Crystal; Space group; System; Method; Result
NiCo2Fe; P4/mmm, No. 123; -2% uniaxial deformation along [100]; DFT (LDA); "largest local magnetic moment (spin contribution) 2.397 Bohr magnetons; E_strain 2.136 meV/atom; σ (uniaxial, tension positive) -3.472 GPa"
InCd3; Pm-3m, No. 221; -; DFT-PBEsol; atomic volume 22.0 A^3/atom
GeSi3C3Sn; P3m1; +0.75% biaxial strain in the (10-10) plane; GFN1-xTB (tight binding); atomic volume 14.1 A^3/atom
GaAlP2; P3m1; P3m1 order with 25% unlike pairs; DFT-PBE; ΔE relative to the P3m1 ordered structure (38% unlike pairs) -0.539 meV/atom